DFT (r2SCAN) gives Ag solute atom at the [001] symmetric tilt Σ5 (210) grain boundary in face-centred cubic Cu (on the most open Cu site of the GB, 1 solute/0.86 nm²) (remark: this method missed its lab check) a solute binding energy relative to a substitutional site in bulk Cu, negative if bound of -0.59 eV.